First-principles data

Compound & Space group & Case & Functional & Remark & Result \\
\hline
gas-phase dissociative electron attachment e⁻ + AlBr3(OMe2) → AlBr2(OMe2)⁻ + Br & - & - & ωB97M-V//ωB97X-D3(BJ) & not checked against measurements & thermochemical threshold at 0 K 2.75 eV \\
clean Si(001)-2×1 terminated by a monolayer of Ge & - & reaction Si (adatom) + Ge (top layer) → Si (top layer) + Ge (adatom) (an adatom's exchange into the top layer), lateral cell area of 2.36 nm² & HSE06-D3(BJ)//r²SCAN+rVV10 & not checked against measurements & reaction barrier 0.81 eV; ΔE‡_rev 0.84 eV \\
Ge & Fd-3m & [100] tensile test under a steady hydrostatic tensile preload of 2 GPa, otherwise free to deform, stress and strain zeroed after preloading & r2SCAN meta-GGA & - & enthalpy per atom at 1% tensile strain relative to zero strain 0.7 meV/atom; enthalpy per atom at 2.5% tensile strain relative to zero strain 4.5 meV/atom; enthalpy per atom at 5% tensile strain relative to zero strain 18.1 meV/atom; enthalpy per atom at 7.5% tensile strain relative to zero strain 40.0 meV/atom; enthalpy per atom at 10% tensile strain relative to zero strain 69.8 meV/atom; enthalpy per atom at 12.5% tensile strain relative to zero strain 106.5 meV/atom \\
H-passivated Si(110) with a single H bonded to every outermost Si atom & - & (dimethylamino)trimethylsilane adsorbed, slab cell with a surface area of 1.25 nm² & r²SCAN+rVV10 & - & change in the cell's dipole moment on adsorption (positive if its positive end points outward) 0.12 e Å; zero-point vibrational energy correction to E$_{ads}$ 0.01 eV; harmonic adsorption entropy at 250 °C and 1 bar -166 J/(mol K) \\
amorphous In-Ga oxide (In:Ga = 1:5) & - & Ga atom (neighbours O at 1.83, 1.85, 1.88 and 1.90 Å; nearest metal Ga at 3.05 Å; 4.72 Å from the defect) at an O vacancy (charge +1; the missing O was bonded to 3 Ga; nearest metals Ga at 1.7 Å, Ga at 1.9 Å, Ga at 2.3 Å, In at 3.5 Å and Ga at 3.7 Å) & LAK on r²SCAN geometries & a learned potential made the glass; this form is never the stable one in HSE06 & s-projected atomic spin population (PAW sphere) 0.002 electrons; l = 1 projected spin population in the atom's PAW augmentation sphere 0.003 electrons; d spin density integrated over the atom's PAW sphere 0.001 electrons \\
anatase TiO2 with 2 Al for Ti and 1 O vacancy in 8 formula units & - & lowest arrangement found, (101) film at -2% biaxial strain, space group P-1, the ideal anatase cell's axes & r²SCAN+rVV10 & not checked against measurements; the anatase cell is partly reconstructed; an anion lies between two sites, so this means little; functionals give different space groups; for one orientation of the dopants; includes local shifts around the defects & P$_{ion}$ (formal charges) 0.0 μC/cm2 \\
C & Fd-3m & N on C's site, in its lowest form at each charge & DD-r²SCAN & - & lowest principal elastic dipole moment at charge -1 and E$_F$ = E$_v$ (positive sign: defect expands the lattice) -4.7 eV; middle principal elastic dipole moment at charge -1, Fermi level at VBM (sign convention: positive expands the crystal) -4.7 eV; highest elastic dipole principal value for the defect with charge -1, Fermi level at the top of the valence band (expansion positive) 30.4 eV \\
pyrite-type PtBi2 & Pa-3 & r2SCAN structure & r²SCAN+SOC + Boltzmann transport with a constant mean free path & the same calculation in r2SCAN missed its lab check; without dispersion, so weakly bound layers or chains may lie too far apart; the mean Hall coefficient's sign depends on the scattering that is assumed & low-field ordinary Hall constant at 295 K (positive if hole-like) 26.2 ×10⁻¹⁰ m³/C \\
the second intermediate in the aqueous cleavage of the Hf-O bond of Hf(OH)2F-OHf(OH)3 (a cluster model of HfO2) by H2O2 (keeping its O-O bond) & - & 3 further explicit waters, etchant at 1 mol/L, a path on which the metal first binds the new group; at this point: with the bond whole and a new group other than water on the metal & ωB97M-V/SMD//B3LYP-D4 & - & Hf(central)–O(leaving) Wiberg index 0.46; central Hf atomic charge (IAO) 1.81 e; partial charge on the leaving oxygen from intrinsic atomic orbital analysis -0.82 e \\
symmetric [1-10] tilt grain boundary on the (112) plane of C11b MoSi$_2$ containing Mn in place of Si & - & GB solute coverage = 1.22 atoms nm⁻² & r²SCAN + Landauer transport & this method missed its lab check on pure metals' clean boundaries; the functionals differ widely on the added resistance; what a magnetic solute adds depends strongly on the functional; the functionals differ on the solute's moment; may not be converged; sensitive to the cell, as the crystal has few channels & spin-up areal resistance 69.9 fΩ m²; spin-down areal resistance 39.4 fΩ m² \\
H$_2$O* -> OH* + H* on PtSi(011) with Si termination, in the b < a < c setting & - & - & rev-vdW-DF2 & - & O-H separation at the saddle point for the dissociating bond 1.25 Å; imaginary frequency of the transition state (magnitude, rigid slab) 1162 1/cm; net charge on the adsorbate at the saddle point (Bader partitioning) -0.29 e; change in forward activation energy on including zero-point energy -0.14 eV \\
CCCCC on Si-terminated NbSi$_2$(10-12) & - & - & rev-vdW-DF2 & - & shortest interfacial C–Si bond, adsorbate C to surface Si 1.87 Å; shortest interfacial C–Nb bond, adsorbate C to surface Nb 2.31 Å; d$_{max}$(C-C) within the adsorbate 1.43 Å \\